Calculations on YNiRhSn (F-43m) with DFT (r2SCAN) yield an optical absorption per unit volume of a small spherical particle in water between 400 and 700 nm of 20 μm²/μm³ and an optical absorption per unit volume of a small spherical particle in water between 700 and 1350 nm of 6.9 μm²/μm³. With DFT (r2SCAN), we obtain for NbRh3Sn2 (Imma) an optical absorption per unit volume of a small spherical particle in water between 400 and 700 nm of 11 μm²/μm³ and an optical absorption per unit volume of a small spherical particle in water between 700 and 1350 nm of 4.6 μm²/μm³. With DFT (r2SCAN), we obtain for Pt8Cu3B2 (C2/m) an optical absorption per unit volume of a small spherical particle in water between 400 and 700 nm of 15 μm²/μm³ and an optical absorption per unit volume of a small spherical particle in water between 700 and 1350 nm of 4.5 μm²/μm³. Calculations on Pt2TaAl (P4/mmm) with DFT (r2SCAN) yield an optical absorption per unit volume of a small spherical particle in water between 400 and 700 nm of 19 μm²/μm³ and an optical absorption per unit volume of a small spherical particle in water between 700 and 1350 nm of 5.2 μm²/μm³. Calculations on YRu3B2 (P6/mmm) with DFT (r2SCAN) yield an optical absorption per unit volume of a small spherical particle in water between 400 and 700 nm of 17 μm²/μm³ and an optical absorption per unit volume of a small spherical particle in water between 700 and 1350 nm of 4.6 μm²/μm³. Calculations on Sr2Au4GaGe3 (P-4m2) with DFT (r2SCAN) yield an optical absorption per unit volume of a small spherical particle in water between 400 and 700 nm of 23 μm²/μm³ and an optical absorption per unit volume of a small spherical particle in water between 700 and 1350 nm of 6.1 μm²/μm³. Calculations on BaMn2Ge2 (I4/mmm) with DFT (r2SCAN) yield an optical absorption per unit volume of a small spherical particle in water between 400 and 700 nm of 12 μm²/μm³ and an optical absorption per unit volume of a small spherical particle in water between 700 and 1350 nm of 3.4 μm²/μm³. Calculations on LaCuZn (P-62m) with DFT (r2SCAN) yield an optical absorption per unit volume of a small spherical particle in water between 400 and 700 nm of 21 μm²/μm³ and an optical absorption per unit volume of a small spherical particle in water between 700 and 1350 nm of 5.1 μm²/μm³.